Computed values

When MnAl (τ, P4/mmm) is measured, the ordered moment is 1.94 μB (for Mn). GGA-PBEsol gives MnAl [Pm3̄m, No. 221] a density of states within about 0.4 eV of the Fermi level of 0.989 states/eV per atom, a spin polarisation near the Fermi level of -75.92 % and a largest spin moment on one atom of 1.849 μB.
v2-sregTM predicts that a V_Ti⁰ center in TiNbSn₄ [I4/mcm, No. 140] (supercell size: 24 atoms) has a density of states within about 0.4 eV of the Fermi level of 0.546 states/eV per atom.
r2SCAN+SOC gives a V_Pd⁰ center in ZrPdIn₅ [P4/mmm, No. 123] (supercell size: 28 atoms) a density of states within about 0.4 eV of the Fermi level of 0.440 states/eV per atom.
r²SCAN predicts that a Mo_Hf center (12-fold site) in Hf₅Te₄ [I4/m, No. 87] (dopant: Mo, 6.67%) has a density of states within about 0.4 eV of the Fermi level of 0.476 states/eV per atom.
MS-PBEl gives a V_P⁰ center (site 2 of 4) in Cu₄GaP₁₀ [R3m, No. 160] (supercell size: 30 atoms) a density of states within about 0.4 eV of the Fermi level of 0.236 states/eV per atom.
WC predicts that ScVF₆ [Fm3̄m, No. 225] has a density of states within about 0.4 eV of the Fermi level of 0.491 states/eV per atom, a spin polarisation near the Fermi level of 100 % and a largest spin moment on one atom of 1.805 μB.
BEEF-vdW predicts that a Ge_Al center (site 2 of 3) in FeAl₆ [Cmcm, No. 63] (substituted fraction x = 1/24) has a density of states within about 0.4 eV of the Fermi level of 0.351 states/eV per atom.
mBEEF gives Al₂₇Cu₂Ni₁₆ [R3m, No. 160] (dopants far apart) a density of states within about 0.4 eV of the Fermi level of 0.250 states/eV per atom.